Q: What does r2SCAN+U+rVV10 give for lead manganese oxide (PbMnO₃) (space group P2/c, No. 13)?
A: The magnetisation is 0.48 T and the spin polarisation at Fermi level is 89 %.

Task: estimate the r2SCAN+rVV10 result for Sc₃ZrBi₄ intermetallic (space group Cmmm, No. 65).
Answer: unscreened plasma energy of free electrons 3.37 eV, least unscreened plasma energy over polarisations 3.25 eV, lowest plasmon 15.60 eV, sunlight absorbed by an opaque piece 54 %, daylight through a 10 nm film 26 % and width of hyperbolic range 0.00 eV

Task: estimate the r²SCAN result for SrLa3Zn4 (space group P4/mmm).
Answer: colour CIELAB (L*) 83, colour CIELAB (a*) -6, colour CIELAB (b*) 0.00 and colour CIELAB (C*) 6

Task: estimate the r²SCAN result for V₄C₂P (space group Cmcm, No. 63).
Answer: permittivity at 633 nm (ε1) -3.0 and permittivity at 633 nm (ε2) 21

Q: What does r2SCAN+rVV10 give for barium aluminum selenide (Ba₂AlSe₄) (space group P2₁/m, No. 11)?
A: The nearest neighbours (Al–Se) is 2.35 Å and the nearest neighbours (Ba–Se) is 3.22 Å.

Task: estimate the r2SCAN shifted to the HSE06 gap result for CaBi2Ta2O9 (space group Cmc21).
Answer: refractive index at long wavelengths 2.21, electronic permittivity 4.89, refractive index at 589 nm 2.27, birefringence at long wavelengths 0.015, birefringence at 589 nm 0.017 and Abbe number 27

Task: estimate the r²SCAN result for CaLa₂YRu intermetallic (space group P4/mmm, No. 123).
Answer: electrons per atom (filled shells, Ru 4d) 7.5 and band centre from the Fermi level (filled shells, Ru 4d) -2.39 eV

Task: estimate the r2SCAN+rVV10 result for Re₄Xe₃O₁₀F₁₄ (space group P1̄, No. 2).
Answer: electrons per atom (filled shells, F 2p) 5.5 and band centre from the valence band top (filled shells, F 2p) -3.76 eV